DFT results

Task: estimate the r²SCAN result for rhombohedral Na2Hf3Cl8 [R3m] ((11-20) biaxial strain, ε = +4.5%).
Answer: unit-cell edge length a 7.254 angstrom, cell parameter along the c axis 21.65 angstrom, density 4.522 g/cm³, mean NN distance 2.627 angstrom, minimum distance from Cl to its nearest neighbors 2.524 angstrom and maximum first-shell bond length around chlorine 2.966 angstrom

Task: estimate the GGA-PBEsol result for monoclinic HfZr2O6 [C2] (+2.4% axial strain in the [100] direction).
Answer: unit-cell edge length a 10.92 angstrom, unit cell dimension b 6.148 angstrom, cell parameter along the c axis 6.695 angstrom, density 3.375 g/cm³, mean NN distance 1.947 angstrom and minimum distance from O to its nearest neighbors 1.940 angstrom

Task: estimate the GGA-PBEsol result for trigonal GaBP2 [P3m1] ((0001) biaxial strain, ε = +2%).
Answer: unit-cell edge length a 3.558 angstrom, cell parameter along the c axis 5.881 angstrom, density 3.669 g/cm³, mean NN distance 2.091 angstrom, minimum distance from P to its nearest neighbors 1.977 angstrom and maximum first-shell bond length around phosphorus 2.340 angstrom

Q: What does GGA-PBE give for Sc2VIr5C2 [P4/mbm]?
A: The unit-cell edge length a is 9.149 angstrom and the cell parameter along the c axis is 3.222 angstrom.